Calculated properties

Compound  Symmetry  Method  Result
YMgAuGa  F-43m, cubic  DFT-r2SCAN  Drude plasma frequency 5.94 eV; √⟨v_F²⟩ 10.0 ×10⁵ m/s; resistivity–mean free path product (ρλ) 14.0 ×10⁻¹⁶ Ω m²
Sr3Ga3Ge2  Cmcm, orthorhombic  DFT-r2SCAN  Drude plasma frequency 2.59 eV; √⟨v_F²⟩ 4.46 ×10⁵ m/s; resistivity–mean free path product (ρλ) 37.4 ×10⁻¹⁶ Ω m²; minimum plasma energy ħω_p 1.33 eV; largest principal plasma frequency 3.71 eV; ρ_0λ along the best axis 20.0 ×10⁻¹⁶ Ω m²